formula & space group & system & method & remark & result \\
\hline
AlRu & Pm3̄m & large monolayer island on the Al-ended (100) surface, unreconstructed, Wulff construction at 0 K using steps along [010] and [011] & r²SCAN+rVV10 on rescaled PBEsol geometries & this method missed its lab check & ratio of maximum to minimum island width 1.09; total length of steps along [010], normalized to the island perimeter 48 %; total length of steps along [011], normalized to the island perimeter 52 % \\
Ru & P63/mmc & large monolayer island on the (0001) surface, unreconstructed, Wulff shape at 0 K from the close-packed steps (A and B in turn) and the open step along [1-100] & LDA on rescaled PBEsol geometries & the same calculation in r2SCAN+rVV10 missed its lab check; not converged with the slab's thickness or the k-mesh & ratio of maximum to minimum island width 1.14; share of the island's perimeter (taken by the close-packed steps (A and B in turn)) 95 %; fraction of the island perimeter made up of open steps along [11̄00] 5 % \\
W & Im-3m & large monolayer island on the (110) surface, unreconstructed, Wulff shape at 0 K from the step along [1-10], the step along [1-11] and the step along [001] & DFT-PBEsol & the same calculation in r2SCAN+rVV10 missed its lab check & ratio of maximum to minimum island width 1.44; total length of steps along [11̄0], normalized to the island perimeter 6 %; total length of steps along [11̄1], normalized to the island perimeter 82 %; total length of steps along [001], normalized to the island perimeter 11 % \\
Al & Fm3̄m & large single-layer 2D island on the (111) terrace, unreconstructed, Wulff construction at 0 K from the close-packed A (square microfacet) and B (triangular microfacet) steps and the open step along [112̄] & DFT-PBEsol & the same calculation in r2SCAN+rVV10 missed its lab check; not converged with the slab's thickness or the k-mesh & ratio of maximum to minimum island width 1.06; fraction of the island perimeter made up of A steps 36 %; B-step fraction of the island perimeter 30 %; fraction of the island perimeter made up of open steps along [112̄] 35 % \\